When KLi3B4O8 in R-3 is calculated with r2SCAN, the specific heat at constant volume at 298 K is 1.00 J/(g K).

We ran r2SCAN + SOC on BiSbTe3 in P2/m (remark: The undoped crystal's own electrons and holes change the coefficient by 10 μV/K or more up to 10¹⁹ per cm³ at 300 K, up to 10²⁰ at 600 K and up to 10²⁰ at 900 K, and the second set's often at heavier doping and lower temperature too. Those values hang on the gap, and on giving electrons and holes the same relaxation time. r2SCAN usually makes a gap too narrow. HSE06 gives these bands a gap of 0.12 eV) and found that its intrinsic Seebeck coefficient at 300 K with DOS scattering is -80 μV K⁻¹, its intrinsic Seebeck coefficient at 600 K with DOS scattering is -94 μV K⁻¹ and its intrinsic Seebeck coefficient at 900 K with DOS scattering is -89 μV K⁻¹.

We ran HSE06 + SOC on hole transport in Ga3AlSb4 in P-43m, no. 215 and found that its S at carrier concentration 1e+18 cm⁻³ and T = 300 K is 396 μV K⁻¹, its S at carrier concentration 1e+19 cm⁻³ and T = 300 K is 207 μV K⁻¹ and its S at carrier concentration 1e+20 cm⁻³ and T = 300 K is 70 μV K⁻¹.

We ran r2SCAN on Ag2B2SeS3 in C2, no. 5 (at 300 K) and found that its lattice thermal conductivity κL is 1.5 W m⁻¹ K⁻¹, its phonon thermal conductivity of the isotopically pure crystal is 1.5 W m⁻¹ K⁻¹, its lattice thermal conductivity of a polycrystal with 100 nm grains is 1.3 W m⁻¹ K⁻¹, its phonon thermal diffusivity is 0.74 mm²/s, its ρc_v is 2.03 MJ/(m³ K) and its anharmonic phonon line width in % of frequency (heat-capacity-weighted average) is 3.4.